DFT results

orthorhombic Cu<sub>2</sub>NiS<sub>4</sub> (space group Imma); r2SCAN; partial DOS of Cu 3d states at E<sub>F</sub> per eV and Cu atom: 0.46; partial DOS of Ni 3d states at E<sub>F</sub> per eV and Ni atom: 0.53; partial DOS of S 3p states at E<sub>F</sub> per eV and S atom: 0.64
hexagonal Zr<sub>3</sub>C<sub>2</sub>As (space group P6<sub>3</sub>/mmc); r2SCAN; partial DOS of Zr 4d states at E<sub>F</sub> per eV and Zr atom: 0.46; partial DOS of C 2p states at E<sub>F</sub> per eV and C atom: 0.10; partial DOS of As 4s states at E<sub>F</sub> per eV and As atom: 0.011; partial DOS of As 4p states at E<sub>F</sub> per eV and As atom: 0.31
orthorhombic V<sub>6</sub>CrGa (space group Amm2); r2SCAN; partial DOS of V 3d states at E<sub>F</sub> per eV and V atom: 1.09; partial DOS of Cr 3d states at E<sub>F</sub> per eV and Cr atom: 0.97; partial DOS of Ga 4s states at E<sub>F</sub> per eV and Ga atom: 0.034; partial DOS of Ga 4p states at E<sub>F</sub> per eV and Ga atom: 0.27
tetragonal Sc<sub>2</sub>Ni<sub>3</sub>PtSi<sub>4</sub> (space group P-4m2); r2SCAN; partial DOS of Sc 3d states at E<sub>F</sub> per eV and Sc atom: 0.60; partial DOS of Ni 3d states at E<sub>F</sub> per eV and Ni atom: 0.30; partial DOS of Pt 5d states at E<sub>F</sub> per eV and Pt atom: 0.26; partial DOS of Si 3p states at E<sub>F</sub> per eV and Si atom: 0.24